Calculated properties

Q: What does DFT (r2SCAN) give for V2Al in I4/mmm?
A: The formation enthalpy is -0.23 eV atom⁻¹.

Q: What does DFT (PBEsol) give for NiV2S4 in Fd-3m, no. 227?
A: The formation enthalpy is -0.87 eV atom⁻¹.

Task: estimate the DFT (PBE) result for NaAlSiS4 in I-4, no. 82.
Answer: formation enthalpy -0.98 eV atom⁻¹

Task: estimate the DFT (PBE) result for ScNi2Ga in Fm-3m, no. 225.
Answer: formation enthalpy -0.57 eV atom⁻¹

Q: What does DFT (r2SCAN) give for Cs5AuSn4 in P-1, no. 2?
A: The formation enthalpy is -0.38 eV atom⁻¹.

Q: What does HSEsol give for Mg3O(CO3)2 in P-62m, no. 189?
A: The formation enthalpy is -2.10 eV atom⁻¹.

Task: estimate the r2SCAN+D4 result for (PCl3)(P4O9) in R3m.
Answer: formation enthalpy -1.74 eV atom⁻¹

Q: What does DFT (r2SCAN) give for BiO2 in C2/c, no. 15?
A: The formation enthalpy is -1.10 eV atom⁻¹.